First-principles data

When the (100) surface of Nb2NiGe2 in C2/m (12.8 Å film) is calculated with r2SCAN, the surface energy per unit area is 1.87 J m⁻².

We ran r2SCAN+rVV10 on InAl₃PAsSb₂ in Amm2 (remark: doubtful: it includes the strain energy of another functional's geometry) and found that its mixing enthalpy with respect to Amm2 Al₄PAsSb₂ and Amm2 In₄PAsSb₂ is 18.87 meV per atom.

We ran r2SCAN on a P substitutional on B in AlB2-type CrB₂ (doped with 12.5% phosphorus) and found that its density of electronic states g(E) within roughly 0.4 eV on either side of the Fermi level is 0.340 states/eV per atom, its near-E_F spin polarization is 42.93 %, its net magnetic moment of the simulation cell (spin only) is 9.605 Bohr magnetons and its maximum local spin moment is 2.427 Bohr magnetons.

We ran r2SCAN+SOC on a Cd substitutional on Al in AlPd₃Pt₄ in C2/m (1 out of 4) (remark: doubtful: it includes the strain energy of another functional's geometry) and found that its substitutional energy is 2.00 eV.